First-principles data

According to DFT (r2SCAN), intermetallic Li<sub>5</sub>Al<sub>4</sub> in No. 164 (remark: doubtful: it includes the strain energy of another functional's geometry) has a formation energy of -0.2 eV per atom.